Simulation summary

| formula | system | method | remark | enthalpy at 298 K relative to the separated reactants [kJ/mol] |
|---|---|---|---|---|
| pre-reaction complex of the gas-phase ligand exchange SnHCl + BH3 → SnH2 + BH2Cl | singlet spin state | PBE0-D3(BJ)//ωB97X-D3(BJ) | not checked against measurements | -163.3 |
| initial complex formed between Nb(NH2)2Cl3 and NH3 in the gas phase before protolytic cleavage to Nb(NH2)3Cl2 and HCl | singlet spin state | r2SCAN-D4//ωB97X-D3(BJ) | not checked against measurements | -91.7 |
| reactant complex of the gas-phase protolysis Ti(N(CH3)2)4 + CH3CH(CH3)OH → Ti(CH3CH(CH3)O)(N(CH3)2)3 + HN(CH3)2 | singlet spin state | r2SCAN-D4//ωB97X-D3(BJ) | not checked against measurements | -29.9 |
| reactant complex of the gas-phase abstraction Ir(Me-amd)(CO)2 + Cl → Ir(CH3NC(CH3)NCH2)(CO)2 + HCl | doublet; Me-amd: N,N'-dimethylacetamidinate | ωB97M-V//ωB97X-D3(BJ) | not checked against measurements | -187.8 |
| product complex for the gas-phase abstraction reaction Al(CH3)3 + O → Al(CH2)(CH3)2 + OH | spin triplet | r2SCAN-D4//ωB97X-D3(BJ) | not checked against measurements | -267.6 |
| TaH2(CH3)Cl2···BH2CH3 product complex formed by gas-phase ligand exchange between TaH(CH3)2Cl2 and BH3 | singlet spin state | PW6B95-D3(BJ)//ωB97X-D3(BJ) | not checked against measurements | -175.7 |
| intermediate of the gas-phase protolysis IrCl(CO)3 + CH3CH(CH3)OH → Ir(CH3CH(CH3)O)(CO)3 + HCl | singlet, whose only reacting bonds are the old H-O and the new Ir-O, off the path | PW6B95-D3(BJ)//ωB97X-D3(BJ) | not checked against measurements | 46.1 |
| Ta(CH3)3I2···Al(CH3)2I product complex formed by gas-phase ligand exchange between Ta(CH3)2I3 and Al(CH3)3 | singlet spin state | r2SCAN-D4//ωB97X-D3(BJ) | not checked against measurements | -56.5 |
| the reactant complex of the gas-phase abstraction Ir(cod)Cp + CH3 → Ir(cyclo[CH2CH2CHCHCH2CHCHCH])Cp + CH4 | doublet; cod: 1,5-cyclooctadiene | r2SCAN-D4//ωB97X-D3(BJ) | not checked against measurements | -6.0 |
| exit-channel complex of the gas-phase protolysis Ta(N(CH3)2)5 + H2O2 ⟶ Ta(N(CH3)2)4(OOH) + HN(CH3)2 | singlet spin state | PBE0-D3(BJ)//ωB97X-D3(BJ) | not checked against measurements | -102.8 |
| HfF4···GeH3 pre-reaction complex for gas-phase abstraction leading to HfF3 + GeH3F | in the doublet electronic state | PBE0-D3(BJ)//ωB97X-D3(BJ) | not checked against measurements; strong spin-orbit coupling is left out | -14.8 |
| product complex of the gas-phase silylation Ta((CH3)3CN)(N(CH3)2)3 + SiH2Cl2 → Ta((CH3)3CN)(N(CH3)2)2(SiHCl2) + HN(CH3)2 | singlet spin state | ωB97M-V//ωB97X-D3(BJ) | not checked against measurements | -28.0 |